Simulation summary

Crystal, Symmetry, System, Method, Result
Mo3S6Se2Ta, P-6m2, "Cl_Se center, 1 in every 8 substituted", rVV10, substitution energy -1.39 eV
Al2H2Sr, -, "(11-20) surface slab, approx. thickness 14 Å, Cl instead of the outermost H", DFT (LDA), work function 4.54 eV